Simulation summary

Crystal, Symmetry, Case, Theory, Remark, Result
CaTiO3 perovskite, -, "(001) film at +3% biaxial strain, space group Pmn21", HSE06 on r2SCAN+rVV10 geometries, not checked against measurements, theoretical band gap 4.37 eV
bare Ru(0001), -, "reaction HfCp(NMe2)3 → Hf(C5H5)(NMe2)2* + NMe2* (HfCp(NMe2)3 = (cyclopentadienyl)tris(dimethylamido)hafnium) at a full inhibitor layer of acetylacetone (enol) (bound by Hacac → C5H7O2* + ½ H2; 2.5 per nm²), less one molecule per cell,, 1.57 nm² cell", rev-vdW-DF2//r2SCAN+rVV10, not checked against measurements, reaction energy (from the separated reactants to the adsorbed products) 0.31 eV
MoSi2-type PdZr2, I4/mmm, r2SCAN lattice parameters and atomic positions, GGA-PBEsol, -, ballistic conductance per area (across the (001) plane) 0.559 ×10¹⁵ S/m²; ballistic conductance per area (across the (100) plane) 0.607 ×10¹⁵ S/m²; ballistic conductance per area (across the (110) plane) 0.592 ×10¹⁵ S/m²; ballistic conductance per area (across the (101) plane) 0.602 ×10¹⁵ S/m²; ballistic conductance per area (across the (111) plane) 0.592 ×10¹⁵ S/m²
wurtzite GaN, P63mc, "Al on Ga's site next to interstitial N, charge +2, spin 1/2, about C1 symmetry, nucleus: Al with 4 N at 1.84 to 1.91 Å, part of the defect, 1.91 Å from the atom with the most spin", PBEsol on HSE06 geometries, the isotropic part lacks core polarization, isotropic ²⁷Al hyperfine coupling a 10.5 MHz; axial ²⁷Al hyperfine coupling b (A∥ = a + 2b) 3.16 MHz
zinc-blende GeSi, F-43m, "Fe_Ge defect, ordered model, charge q = 0", r2SCAN + T-matrix and Boltzmann transport, "this method missed its lab check; the real, disordered material conducts heat much less well", threshold defect concentration (lowering the lattice thermal conductivity at 300 K by 10%) 1.9e+19 cm⁻³; threshold defect concentration (lowering the lattice thermal conductivity at 300 K by 50%) 2.3e+20 cm⁻³
an isolated pair of neutral K and Rb atoms, -, "lowest electronic state found, relative to the separate atoms", scalar-relativistic PBE0, not checked against measurements, interaction energy (0.25 Å apart) 7712.7 eV; interaction energy (0.3 Å apart) 5045.1 eV; interaction energy (0.35 Å apart) 3502.9 eV; interaction energy (0.4 Å apart) 2518.7 eV; interaction energy (0.45 Å apart) 1788.7 eV; interaction energy (0.5 Å apart) 1300.8 eV
adsorbate-free (111) surface of CoSi2 with Si/Co/Si as its top three atomic layers, -, "C atom (bonded to O and W, and to 2 Si and Co of the surface) of intact adsorbed W(CO)6, areal coverage of 0.91 per square nanometer", r2SCAN ΔSCF on r2SCAN+rVV10 geometries, "its lab check passed, but had no case like this; partly dissociated, with a bond stretched by over 18%; at best metastable, as a reacted form is lower", "core-level C 1s binding energy (from the Fermi level, calibrated to one measured line) 284.56 eV"
"bare Si(100), with buckled dimers (p(2×2))", -, "Si atom (in H8NSi3; bonded to 3 H and N; Si-N 1.70 Å) of reacted trisilylamine (split into H8NSi3 (on Si) and H (on Si)), coverage 0.85 per nm²", PBEsol ΔSCF on r2SCAN+rVV10 geometries, "its lab check passed, but had no case like this; other products may be lower", "core-level Si 2p3/2 binding energy (from the vacuum level of the adsorbate-free surface, calibrated to one measured line) 106.41 eV; core-level Si 2p3/2 binding-energy shift (relative to the substrate's own line) 2.07 eV"